Calculated properties

SnO2 (space group P42/nmc) by rigid-ion Morse (force field) (remark: doubtful: the cell is unstable against strain in DFT) -> elastic stiffness coefficient c11 322.9 GPa, elastic stiffness coefficient c12 210.8 GPa, elastic stiffness coefficient c13 23.71 GPa, elastic stiffness coefficient c33 170.5 GPa, elastic stiffness coefficient c44 -14.39 GPa
SeO2 (space group P43212) by GGA-PBEsol (remark: doubtful: the cell is unstable against strain in DFT) -> elastic stiffness coefficient c11 -345.2 GPa, elastic stiffness coefficient c12 396.4 GPa, elastic stiffness coefficient c13 14.16 GPa, elastic stiffness coefficient c33 73.14 GPa, elastic stiffness coefficient c44 21.74 GPa
RuSi2 (space group Fm-3m) by PET-MAD-S 1.6 (machine-learned potential) (remark: doubtful: the cell is unstable against strain in DFT) -> elastic stiffness coefficient c11 137.1 GPa, elastic stiffness coefficient c12 142.1 GPa, elastic stiffness coefficient c44 -34.41 GPa
CrFeCu4Ge2 (space group R-3m) by PET-OMat-S (machine-learned potential) -> elastic stiffness coefficient c11 165.5 GPa, elastic stiffness coefficient c12 105.8 GPa, elastic stiffness coefficient c13 77.33 GPa, elastic stiffness coefficient c33 186.2 GPa, elastic stiffness coefficient c44 6.83 GPa
La2LuAlO6 (space group R-3) by LDA (remark: doubtful: the cell is unstable against strain in DFT) -> elastic stiffness coefficient c11 293.5 GPa, elastic stiffness coefficient c12 154.4 GPa, elastic stiffness coefficient c13 111.6 GPa, elastic stiffness coefficient c33 285.2 GPa, elastic stiffness coefficient c44 9.02 GPa
ScBiO2S (space group I4mm) by MACE-MPA-0 (machine-learned potential) -> elastic stiffness coefficient c11 186.5 GPa, elastic stiffness coefficient c12 58.55 GPa, elastic stiffness coefficient c13 32.17 GPa, elastic stiffness coefficient c33 142.2 GPa, elastic stiffness coefficient c44 -95.38 GPa
K3Li3Bi2 (space group P-6m2) by PET-OMat-S (machine-learned potential) -> elastic stiffness coefficient c11 -2.29 GPa, elastic stiffness coefficient c12 43.65 GPa, elastic stiffness coefficient c13 6.89 GPa, elastic stiffness coefficient c33 23.67 GPa, elastic stiffness coefficient c44 2.69 GPa
Ti3CoSi8 (space group Pm-3m) by SevenNet-l3i5 (machine-learned potential) -> elastic stiffness coefficient c11 66.00 GPa, elastic stiffness coefficient c12 96.98 GPa, elastic stiffness coefficient c44 5.67 GPa